First-principles data

| Crystal | Case | Functional | Remark | E$_{TS}$ − E$_{IS}$, with the adsorbed reactant as initial state [eV] |
|---|---|---|---|---|
| the reaction Ru(acac)3* → Ru(CH3C(O)CHC(CH2)O)(acac)2* + H* on Ru(0001) precovered with 12.6 Si per nm² | 1.59 nm² cell, acac: acetylacetonate | optB88-vdW//rev-vdW-DF2 | the same calculation in rev-vdW-DF2 missed its lab check on clean surfaces' barriers; the surface itself rearranges; an adsorbed state may be short-lived; the layer has a lower arrangement that the search missed; the barrier may be far too high, as the path may not begin at the reactant's lowest pose; the layer rearranges into a lower form than its reference; the search may have missed a lower arrangement of the layer; only an estimate, as no saddle converged | 0.51 |
| scission of surface-bound Al(CH$_3$)$_3$Br into surface-bound Al(CH$_3$)$_2$Br and CH$_3$ on Mo(110) | - | RPBE//rev-vdW-DF2 | an adsorbate has partly split; a pose with a barely broken bond is lower; the path may rise further; only an estimate, as no saddle converged; a reactant or product has no intact minimum; further bonds break past the saddle | 0.38 |